| Compound | Case | Method | Remark | Result |
|---|---|---|---|---|
| O vacancy near the Al₂O₃/cation-terminated In₀.₅Ga₀.₅As(001) interface | 5.8 Å into the amorphous Al2O3 from interface 1, the upper cation-terminated (001) face of In0.5Ga0.5As against Al2O3, total charge +1, reaction: H in the O vacancy → the vacancy + H on a nearby anion | HSE | one path at one site in one model; the products have a lower arrangement; not checked against measurements | energy of the transition state relative to the final state 0.16 eV; total-energy change from initial to final state 2.24 eV |
| interstitial B at the Σ9 (221)[1-10] symmetric tilt grain boundary in fluorite CoSi2 | one solute atom per 1.27 nm² | r²SCAN | not checked against measurements | Rice-Wang change in work of separation per solute atom, solute left in its as-cleaved position (negative if embrittling) -0.26 eV; change in work of separation per unit area (solute left in its as-cleaved position) -0.03 J/m^2; free-surface segregation energy from an interstitial site in bulk CoSi₂ (negative if bound), solute left where the cleavage finds it -1.71 eV |
| monoclinic (P21/c) ZrO2 with La on 12.5% of the cation sites and compensating vacancies on 3.12% of the O sites, with the dopants clustered on neighbouring sites | stress-free, Zr28La4O62 cell | r²SCAN+rVV10 | a more distorted form of the stress-free monoclinic phase is lower | monoclinic cell angle 97.6 degrees; volume per cation 36.45 Å^3 |
| NH3 adsorbed on Ru(0001) precovered with 1.3 dmpd per nm² | 1.59 nm² cell, dmpd: 2,4-dimethylpentadienyl | r²SCAN+rVV10//rev-vdW-DF2 | the same calculation in rev-vdW-DF2 missed its lab check on clean surfaces | ΔE_ads (negative for stable adsorption) -0.97 eV |
| amorphous Si₃N₄ bearing 4.3 NH₂ groups and 4.3 NH groups per square nanometer | surface N atom (bonded to 2 H and Si, and to Hf of the adsorbate; 0.1 Å above the adsorbate-free surface's top heavy atom) beside intact adsorbed HfBr4, coverage 0.86 per nm² | PBEsol ΔSCF on r²SCAN+rVV10 geometries | its lab check passed, but had no case like this; one small patch, and a learned potential made the glass; the surface is metastable, as it has a lower form; at best metastable, as a reacted form is lower | nitrogen 1s ionisation energy referred to the adsorbate-free surface's vacuum level after calibration against a single measured line 403.33 eV; N 1s BE shift from the substrate signal 2.17 eV |
| pair of neutral Cl and Mo atoms in vacuum | lowest electronic state found, relative to the separate atoms | scalar-relativistic ωB97M-V | not checked against measurements | interatomic potential at 2 Å -2.969 eV |
| amorphous In-Ga-Zn oxide (In:Ga:Zn = 5:1:6) | O atom (bonded to 4 In; 3.94 Å from the defect) at interstitial H (charge +1; as a hydroxyl; nearest metals Zn at 2.2 Å, Zn at 2.3 Å, Zn at 2.4 Å, In at 2.8 Å and In at 2.9 Å) | r²SCAN | not checked against measurements; a learned potential made the glass; without the cell's charged background, about 0.2 eV higher per unit of positive charge; with the core hole its sign may differ | O 1s binding energy shift in the initial-state approximation, relative to the O mean in the pristine film -0.24 eV; defect-induced initial-state shift in the O 1s binding energy of the same atom 0.23 eV |
| amorphous In-Zn mixed oxide with a molar In-to-Zn ratio of 1:1 | O atom (bonded to 3 In and 1 Zn; 2.76 Å from the defect) at interstitial H (charge +1; as a hydroxyl; nearest metals In at 2.5 Å, In at 2.6 Å, In at 2.9 Å, In at 3.2 Å and Zn at 3.2 Å) | r²SCAN | not checked against measurements; a learned potential made the glass; includes a lasting rearrangement of the glass; without the cell's charged background, about 0.2 eV higher per unit of positive charge; with the core hole its sign may differ | O 1s binding energy shift in the initial-state approximation, relative to the O mean in the pristine film 0.01 eV; defect-induced initial-state shift in the O 1s binding energy of the same atom 0.10 eV |
| w-Al₀.₇₅Sc₀.₂₅N:Ga with Ga at 16.7% of cation sites | (0001) film at +2% biaxial strain, one quasi-random Al28Sc12Ga8N48 cell, uniform polarization reversal through the layered hexagonal structure | LDA | the same calculation in r2SCAN+rVV10 missed its lab check; real films switch at far lower fields | theoretical intrinsic coercivity from the steepest slope of the polarization-reversal path, forward 18.4 MV/cm; Ec (intrinsic, max. path slope, backward) 18.0 MV/cm |
| H/Si(001)-(2×1) with unrebonded SB-type steps | reaction SnCl4(g) + H* → SnCl3* + HCl(g) (exchange with a surface group; the two bonds swap partners) at a surface Si atom at a step's edge, 4.73 nm² cell | rev-vdW-DF2//r²SCAN+rVV10 | not checked against measurements | E_ads before reaction (negative = bound) -0.37 eV; reaction energy from separated reactants to separated products -0.08 eV; E(adsorbed products) − E(separated reactants), before desorption -0.35 eV; product desorption energy 0.27 eV |
| amorphous In-Ga-Zn-O (In:Ga:Zn = 2:1:1) | H atom (neighbours Zn at 1.66 Å (which has 3 O), In at 1.82 Å (4 O); nearest O at 2.37 and 2.72 Å) at an O vacancy holding one H (charge -1; as H on metal; the missing O was bonded to 3 In and 1 Zn; nearest metals Ga at 1.6 Å, In at 1.7 Å, In at 2.4 Å, Zn at 3.0 Å and In at 3.6 Å) | LAK on r²SCAN geometries | such values missed their lab check, which had only other elements; a learned potential made the glass; metals trap two of the electrons, and in HSE06 such forms are almost never as stable as charge +1 | ²H quadrupole coupling C_Q (eQV_zz/h) 0.064 MHz; η (EFG) 0.45 |
| gaseous TaCl4(NH2) | - | PBE0-D3(BJ) | - | shortest Ta-Cl distance, centre to ligand 2.282 Å; longest Ta–Cl distance from central atom to ligand 2.318 Å; Ta-L bond length (L bound through N) 1.941 Å; IAO charge on the central Ta 1.40 e; Bader charge of the central Ta atom 2.66 e |